amorphous InGaZnO4, In atom (bonded to 6 O at 2.04 to 2.61 Å), defect-free, quenched sample 5 / r²SCAN with semicore states (remark: such values missed their lab check, which had only other elements; a learned potential made the glass; the sign means little, as η is near 1) / ¹¹⁵In NMR quadrupolar coupling parameter C_Q -281 MHz
amorphous indium gallium zinc oxide with an atomic ratio of In:Ga:Zn = 2:1:1, In atom (bonded to 7 O; to 6 O without the defect; 2.64 Å from the defect) at interstitial H (charge -1; as a hydroxyl; nearest metals Ga at 2.4 Å, In at 2.5 Å, In at 2.6 Å, Zn at 2.7 Å and In at 3.0 Å) / LAK on r²SCAN geometries (remark: such values missed their lab check, which had only other elements; a learned potential made the glass; it may ionize in a larger cell; metals trap two of the electrons, and in HSE06 such forms are almost never as stable as charge +1) / ¹¹⁵In NMR quadrupolar coupling parameter C_Q 145 MHz
non-crystalline In2O3, In atom (bonded to 6 O; 3.76 Å from the defect) at interstitial H (charge -1; as H on metal; nearest metals In at 1.8 Å, In at 1.9 Å, In at 2.8 Å, In at 2.9 Å and In at 3.5 Å) / r²SCAN (remark: such values missed their lab check, which had only other elements; a learned potential made the glass; usually not the lowest form at this charge) / ¹¹⁵In NMR quadrupolar coupling parameter C_Q 198 MHz / electric field gradient asymmetry parameter 0.36
amorphous indium gallium zinc oxide with an atomic ratio of In:Ga:Zn = 10:1:1, In atom (bonded to 5 O at 2.08 to 2.20 Å), pristine, quenched model 2 / LAK on r²SCAN geometries (remark: such values missed their lab check, which had only other elements; a learned potential made the glass) / ¹¹⁵In NMR quadrupolar coupling parameter C_Q 171 MHz
a-InGaO (In:Ga = 3:1), In atom (bonded to 5 O; 3.94 Å from the defect) at interstitial H (charge +1; as a hydroxyl; nearest metals In at 2.6 Å, In at 2.7 Å, In at 2.8 Å, Ga at 2.9 Å and In at 3.5 Å) / LAK on r²SCAN geometries (remark: such values missed their lab check, which had only other elements; a learned potential made the glass) / ¹¹⁵In NMR quadrupolar coupling parameter C_Q -153 MHz
amorphous indium gallium zinc oxide with an atomic ratio of In:Ga:Zn = 4:1:1, In atom (bonded to 6 O; 3.75 Å from the defect) at an O vacancy holding one H (charge -1; as H on metal; the missing O was bonded to 3 In and 1 Zn; nearest metals Zn at 1.6 Å, In at 2.1 Å, In at 2.2 Å, In at 3.6 Å and In at 3.7 Å) / LAK on r²SCAN geometries (remark: such values missed their lab check, which had only other elements; a learned potential made the glass; it may ionize in a larger cell; metals trap two of the electrons, and in HSE06 such forms are almost never as stable as charge +1; includes a lasting rearrangement of the glass) / ¹¹⁵In NMR quadrupolar coupling parameter C_Q 179 MHz
amorphous indium gallium zinc oxide with an atomic ratio of In:Ga:Zn = 2:1:3, In atom (bonded to 5 O and 1 H; to 6 O without the defect; 2.26 Å from the defect) at an O vacancy holding one H (charge +1; as H on metal; the missing O was bonded to 2 In and 1 Zn; nearest metals Zn at 1.8 Å, In at 2.0 Å, In at 2.3 Å, In at 3.3 Å and Zn at 3.5 Å) / LAK on r²SCAN geometries (remark: such values missed their lab check, which had only other elements; a learned potential made the glass) / ¹¹⁵In NMR quadrupolar coupling parameter C_Q 310 MHz
amorphous In-Zn oxide (In:Zn = 1:1), In atom (bonded to 5 O and 1 H; to 6 O without the defect; 2.00 Å from the defect) at an O vacancy holding one H (charge -1; as H on metal; the missing O was bonded to 3 In and 1 Zn; nearest metals In at 1.7 Å, In at 2.3 Å, In at 2.5 Å, In at 2.5 Å and Zn at 3.5 Å) / HSE06 on r²SCAN geometries (remark: such values missed their lab check, which had only other elements; a learned potential made the glass; it may ionize in a larger cell; metals trap two of the electrons, and in HSE06 such forms are almost never as stable as charge +1) / ¹¹⁵In NMR quadrupolar coupling parameter C_Q 130 MHz
amorphous indium gallium zinc oxide with an atomic ratio of In:Ga:Zn = 3:1:2, In atom (bonded to 5 O; 3.07 Å from the defect) at interstitial H (charge +1; as a hydroxyl; nearest metals Zn at 2.5 Å, In at 2.7 Å, Ga at 2.8 Å, Ga at 3.0 Å and In at 3.1 Å) / r²SCAN (remark: such values missed their lab check, which had only other elements; a learned potential made the glass; the structure isn't a minimum in HSE06) / ¹¹⁵In NMR quadrupolar coupling parameter C_Q 242 MHz / electric field gradient asymmetry parameter 0.46